Calculated properties

According to r2SCAN meta-GGA, D022 TiAl3 (space group I4/mmm) has an electronic DOS in a window of about ±0.2 eV centered on the Fermi energy of 0.400 states/eV per atom and a mean Fermi speed of 5.020 10⁵ m/s. According to WC, the (010) surface of Nb4As3P (space group Cm) (6.8 Å film) has an electronic DOS in a window of about ±0.2 eV centered on the Fermi energy of 0.498 states/eV per atom. At the r2SCAN meta-GGA level, the (100) surface of KIn2Ga2 (space group I4/mmm) (9.2 Å film) (remark: doubtful) shows an electronic DOS in a window of about ±0.2 eV centered on the Fermi energy of 0.394 states/eV per atom. According to DFT (PBEsol), a (100) film of TiNbO4 (about 13 Å thick ({110} on the underlying tetragonal axes)) has an electronic DOS in a window of about ±0.2 eV centered on the Fermi energy of 0.471 states/eV per atom. At the r2SCAN meta-GGA level, the (11-20) face of SrAlGe (space group P-6m2) (8.7 Å film) shows an electronic DOS in a window of about ±0.2 eV centered on the Fermi energy of 0.456 states/eV per atom. According to DFT (PBEsol), the (10-10) surface of Ru2B3 (space group P63/mmc) (7.5 Å film) has an electronic DOS in a window of about ±0.2 eV centered on the Fermi energy of 0.383 states/eV per atom. At the DFT-LDA level, the (100) face of Au3Bi (space group Pmmn) (11.6 Å film) (remark: doubtful) shows an electronic DOS in a window of about ±0.2 eV centered on the Fermi energy of 0.376 states/eV per atom. According to DFT-LDA, the (010) face of Ti2CoCu (space group P21/m) (4.5 Å film) has an electronic DOS in a window of about ±0.2 eV centered on the Fermi energy of 1.265 states/eV per atom.